DFT results

Q: What does r2SCAN+rVV10 give for a loss peak (mostly the umbrella of CH3 bonded to C) in the infrared difference spectrum (after less before, reacting groups only, field normal to the surface, 20 cm-1 line width) of the step O-H* + O-ZnEt* → (O)2Zn* + C2H6 (earlier: ZnEt2 binds at O-H and loses Et as C2H6) on a-InGaZnO₄ (6.9 OH/nm²) (supercell cross-section 1.2 nm²) (remark: not checked against measurements; one small patch, and a learned potential made the glass; the product may have lower forms)?
A: The magnitude of the negative IR difference peak per cell, as the intensity of one line of equal height is 2.4 km/mol.

Task: estimate the HSE06 result for V_N near the Si₃N₄/GaN(11̄00) interface (z = 4.1 Å into a-Si₃N₄ (z = 0 at interface 2), bonding neighbors: 3 Si) (remark: one site in one model).
Answer: total spin magnetisation in charge state 0 1 Bohr magnetons, shortest Si-Si distance across the vacancy in charge state 0 2.49 Å and largest Hirshfeld atomic magnetic moment, on Si, in charge state 0 0.45 Bohr magnetons

Q: What does ωB97X-D3(BJ) give for the product complex (PC) for the ligand exchange SiH₂F₂(g) + AlH₃(g) → SiH₃F(g) + AlH₂F(g) (S = 0)?
A: The entropy change from the isolated reactants at 298 K and 1 bar is -131.6 J/(mol K), the d(F–Al) of the additional bond between the reactants is 1.99 Å, the MBO of the extra F–Al bond between the two reactants is 0.34 and the total Hirshfeld charge of the reactant 1 fragment is -0.05 e.

Q: What does r2SCAN+rVV10 give for a free-standing (001) film of 6 cation layers cut from monoclinic (P21/c) Hf0.5Zr0.5O2 (Hf and Zr in alternate planes, 2×1 cell, bare, doped with 2 Sm for Hf and 1 O vacancy per 53 Å² cell, dopants in the second cation layer at the face with the lower vacuum level before doping) (remark: not checked against measurements)?
A: The mean effective coordination number (ECoN) of Sm is 6.0, the average Sm–ligand distance in the first coordination shell is 2.320 Å, the mean net atomic charge of Sm from Bader analysis is 2.13 e, the shortest Sm–Sm distance is 3.66 Å, the smallest separation between samarium and a vacant oxygen site is 1.80 Å and the mean change in the vectors of bonds distant from the dopant sites is 0.07 Å.

Q: What does r2SCAN-D4//ωB97X-D3(BJ) give for the gas-phase dissociative electron attachment e⁻ + Se(NH2)(NEt2) → Se(NH2)⁻ + NEt2 (remark: not checked against measurements)?
A: The thermochemical threshold at 0 K is 0.41 eV.

Q: What does DD-r2SCAN give for a Li interstitial defect neighboring a N substitutional on O in low quartz (silicon dioxide) (net magnetization 1 μB (q = -1), 0 μB (q = -2), metastable geometry for q = -2) (remark: one charge is never the lowest (negative U); the pair isn't bound at some charges; such barriers missed their lab check, and real ones can be far lower)?
A: The E_b,n (classical, CC diagram, q = -1 before capture) is 0.21 eV and the Marcus-theory energy barrier to electron capture, initial charge -1 is 0.12 eV.

Q: What does optB88-vdW//rev-vdW-DF2 give for SiHCl₂ on iPr-amd-precovered Ni/Si-terminated NiSi(111) (1.3 iPr-amd/nm²) (1.54 nm² cell, iPr-amd: N,N'-diisopropylacetamidinate) (remark: the same calculation in rev-vdW-DF2 missed its lab check on clean surfaces)?
A: The E_f [HCl(g)/SiH₄(g)/H₂(g) reference] is -2.76 eV.

Task: estimate the LAK on r2SCAN geometries result for a Zn atom (bonded to 4 O at 1.89 to 2.00 Å) in amorphous gallium zinc oxide with an atomic Ga:Zn ratio of 2:1 (defect-free, melt-quenched sample 8) (remark: such values missed their lab check; a learned potential made the glass; the sign means little, as η is near 1).
Answer: zinc-67 quadrupolar coupling C_Q 20.5 MHz

Task: estimate the ωB97X-D3(BJ) result for an intermediate of the gas-phase ligand exchange MgCp2 + AlCl3 → MgCpCl + AlCpCl2 (spin multiplicity 1, containing both the breaking and the forming bonds).
Answer: aluminum–carbon distance for the bond that the reaction forms 2.01 Å and Mayer bond index of the Al-C bond that the reaction creates 1.06

Q: What does PBEsol on rescaled r2SCAN geometries give for an Ar interstitial defect in platinum dialuminide (Fm3̄m) (Ar replaces Pt and the displaced Pt goes off-lattice (lowest-energy site), 8 Al/1 Pt neighbours, vs. Ar gas) (remark: not checked against measurements; the lowest interstitial has a host atom off its site, which may take a high barrier to reach; in the undisturbed crystal it would dissolve less, bind to vacancies much more strongly and perhaps move faster)?
A: The dissolution energy neglecting zero-point vibrations is 4.49 eV and the ΔE_sol (with r2SCAN ZPE correction) is 4.52 eV.

Q: What does ωB97M-V/SMD//B3LYP-D4 give for the third transition state in the aqueous cleavage of the Si-H bond of Si(OSiH3)2(SiH3)-H (a cluster model of silicon's native oxide) by OH⁻ with N(CH3)4⁺ (3 further explicit waters, etchant at 1 mol/L, its parts already together, associative path; at this point: H transfer)?
A: The partial charge on the central Si from IAO population analysis is 1.51 e and the IAO charge on the leaving H is -0.46 e.

Task: estimate the r2SCAN result for a Zn atom (bonded to 4 O; 3.63 Å from the defect) at an O vacancy (charge 0; the missing O was bonded to 1 Ga and 3 Zn; nearest metals Zn at 1.6 Å, Ga at 1.6 Å, Zn at 1.8 Å, Ga at 3.0 Å and Zn at 3.0 Å) in amorphous gallium zinc oxide with an atomic Ga:Zn ratio of 1:1 (remark: not checked against measurements; a learned potential made the glass; with the core hole its sign may differ).
Answer: ΔE_B(Zn 1s, initial state) with respect to the pristine-film Zn average -0.07 eV and initial-state Zn 1s core-level shift (CLS) from the same atom's binding energy in the pristine structure -0.02 eV

Task: estimate the LDA result for polar orthorhombic (Pca21) HfO₂ with Gd on 6.25% of the cation sites and compensating vacancies on 1.56% of the O sites ((001) film, +1% biaxial strain, Hf₃₀Gd₂O₆₃ SQS cell, homogeneous polarization switching with polar and spacer layers interchanged) (remark: not checked against measurements).
Answer: ΔE_sw (switching barrier) 43.7 meV per formula unit, ΔE between final and initial polarization states, E_final − E_initial, with dopants kept on their original sites 16.9 meV per formula unit and P_sp (half the switching charge along c) 48.7 μC cm⁻²

Q: What does transition-state theory on r2SCAN+rVV10 give for a single Co adatom on 1 ML pseudomorphic Pt/Ir(111) (remark: not checked against measurements; the added element's arrangement is assumed)?
A: The hopping rate per path in the easiest direction at 25 °C is 6.8e+09 s⁻¹ and the hopping rate per path in the easiest direction at 100 °C is 1.8e+10 s⁻¹.

Q: What does HSE06 give for a Ni substitutional on Sn in rutile stannic oxide (charge +1, spin 1/2, about C2v symmetry, nucleus: Sn with 6 O at 2.05 to 2.09 Å, 3.63 Å from the atom with the most spin, mean of 2 alike)?
A: The N↑ − N↓ in the atom's Voronoi cell is -0.001 electrons and the s-projected spin magnetization within the atom's PAW sphere is -0.001 electrons.

Task: estimate the HSE06 result for antisite Si on the N sublattice neighboring a Mg substitutional on Si in β-silicon nitride (charge -2, spin 1/2, on the N site with 3 Si at a mean 1.74 Å, about Cs symmetry, nucleus: Si with 2 Si at 2.21 Å and 1 Mg at 2.46 Å, part of the defect and with the most spin).
Answer: N↑ − N↓ in the atom's Voronoi cell 0.473 electrons, s-projected spin magnetization within the atom's PAW sphere 0.010 electrons, spin-up minus spin-down p occupation in the atom's PAW sphere 0.212 electrons and d contribution to the site's PAW-sphere spin magnetisation 0.006 electrons

Task: estimate the transition-state theory with Eckart tunneling on PW6B95-D3(BJ)//ωB97X-D3(BJ) result for gas-phase silyl group transfer between MoCl₄ and Si₂Cl₆ producing Mo(SiCl₃)Cl₃ and SiCl₄ (remark: not checked against measurements).
Answer: log₁₀[k_∞(100 °C)/(cm³ molec⁻¹ s⁻¹)] -37.4, log₁₀[k_∞(200 °C)/(cm³ molec⁻¹ s⁻¹)] -32.8, log₁₀[k_∞(300 °C)/(cm³ molec⁻¹ s⁻¹)] -29.7 and log₁₀[k_∞(400 °C)/(cm³ molec⁻¹ s⁻¹)] -27.5

Task: estimate the PBEsol on r2SCAN geometries result for an Ir substitutional on vanadium in divanadium nitride (P3̄1m) (rich limits from the elemental reference phases or the onset of spontaneous vacancy formation, neglecting secondary compound phases) (remark: not checked against measurements).
Answer: heat of solution of bulk iridium at the V-rich limit 2.74 eV and heat of solution of bulk iridium at the N-rich limit 1.05 eV

Task: estimate the r2SCAN result for the V_B–C complex in zirconium diboride (P6/mmm) (C 3-fold coordinated to B, vacancy creation included, C from CH₄ precursor giving off H₂, B removed to its elemental phase) (remark: not checked against measurements).
Answer: dissolution energy neglecting zero-point vibrations 3.14 eV and heat of solution with zero-point correction 2.57 eV

Q: What does r2SCAN on HSE06 geometries give for a Si substitutional on Al neighboring a Ge substitutional on Al in aluminum nitride (charge -1, spin 1/2, about Cs symmetry, nucleus: N with 1 Si at 1.68 Å and 2 Al at 1.84 Å, 2.62 Å from the atom with the most spin) (remark: this charge is never the stable one; in a test radical the isotropic part was over 25% off the all-electron value)?
A: The isotropic ¹⁴N hfcc is 34.5 MHz and the ¹⁴N anisotropic hyperfine constant b (A∥ = a + 2b) is 3.62 MHz.

Q: What does PBEsol on HSE06 geometries give for a Ti substitutional on Hf neighboring an Al substitutional on Hf in HZO (Pc) (ferroelectric orthorhombic phase with alternating (001) planes of Hf and Zr, q = -2, S = 1/2, near-C1 symmetry)?
A: The total spin-up minus spin-down population of the Al atoms is 0.00 electrons, the total spin-up minus spin-down population of the Hf atoms is 0.02 electrons, the total spin-up minus spin-down population of the O atoms is 0.11 electrons, the total spin-up minus spin-down population of the Ti atoms is 0.80 electrons and the total spin-up minus spin-down population of the Zr atoms is 0.07 electrons.

Task: estimate the rev-vdW-DF2 result for MoCp2Cl2 adsorbed on Mo(110) precovered with 1.7 (Cp) per nm² (cell cross-section 1.75 nm^2) (remark: an adsorbed state may be short-lived).
Answer: shortest interfacial C–Mo bond, adsorbate C to surface Mo 2.17 Å, shortest interfacial H–Mo bond, adsorbate H to surface Mo 1.95 Å, shortest interfacial Cl–Mo bond, adsorbate Cl to surface Mo 2.66 Å, longest C-C bond length in the adsorbate 1.50 Å, d_max(Mo-C) within the adsorbate 2.66 Å and d_C–H of the adsorbed species 1.18 Å

Q: What does PW6B95-D3(BJ)//ωB97X-D3(BJ) give for the reactant complex of the gas-phase ligand exchange AlH(C2H5)2 + AlH3 → AlH2(C2H5) + AlH2(C2H5) (singlet) (remark: not checked against measurements)?
A: The relative enthalpy at 298 K (vs. separated reactants) is -155.2 kJ mol⁻¹.

Q: What does r2SCAN on HSE06 geometries give for substitutional Co in germanium (at the measured lattice, charge 0, spin 1/2, about C3v symmetry, nucleus: Ge with 1 Co at 2.38 Å and 3 Ge at 2.44 to 2.47 Å, 2.38 Å from the atom with the most spin, mean of 3 alike) (remark: may be spin-contaminated)?
A: The N↑ − N↓ in the atom's Voronoi cell is -0.069 electrons.